First-principles data

Mn1 Pd6 Pt1 in Fm-3m by r2SCAN meta-GGA => elastic modulus c11 241 GPa, elastic modulus c12 160 GPa, elastic modulus c44 89.1 GPa
Au5 Ga2 Sr2 in P4/mmm by r2SCAN meta-GGA => optical absorption per unit volume of a small spherical particle in water between 400 and 700 nm 22 μm²/μm³, optical absorption per unit volume of a small spherical particle in water between 700 and 1350 nm 3.8 μm²/μm³
Sb3 Zn1 Zr2 in P-4m2 by r2SCAN meta-GGA => imaginary dielectric function ε2 (interband only) at 0.5 eV 36, imaginary dielectric function ε2 (interband only) at 0.75 eV 31, imaginary dielectric function ε2 (interband only) at 1 eV 26, imaginary dielectric function ε2 (interband only) at 1.25 eV 19, imaginary dielectric function ε2 (interband only) at 1.5 eV 14, imaginary dielectric function ε2 (interband only) at 2 eV 14
S6 Sc3 Y1 in P21/m by r2SCAN meta-GGA => zz component of the Y electric-field-gradient tensor in its principal axis system 1.15 ×10²¹ V/m², yttrium electric field gradient (EFG) asymmetry parameter 0.87
Al1 Hf1 Zr1 in P63/mmc by r2SCAN meta-GGA => computed energy band gap 0.00 eV
Na2 O8 Si3 Zn1 in P21 by r2SCAN meta-GGA => hull distance 0.0 meV/atom, cohesive energy of the solid 5.53 eV per atom, crystallographic density Dx 3.04 g/cm3; vs measured: density 2.94 g/cm³ (monoclinic, single crystal)
Ga1 Si2 Y5 in I4/mcm by r2SCAN meta-GGA => ΔEf -0.70 eV per atom
Co2 La2 Ni15 in R-3m by r2SCAN meta-GGA => ΔEf -0.12 eV per atom
Er4 Ge6 Os7 in Im-3m by r2SCAN meta-GGA => spectral position of the reflectivity minimum 420 nm, reflectance at the dip 40 %
Er2 Ru3 Si5 in Ibam by r2SCAN meta-GGA => V/N 16.0 Å³ per atom
Cs1 Cu1 F6 in R-3m by r2SCAN meta-GGA => ΔEf -1.64 eV per atom
Ca3 Ru1 in Cmcm by r2SCAN+rVV10 => avg. Bader vol. (Ca) 20.1 Å3, avg. Bader vol. (Ru) 56.4 Å3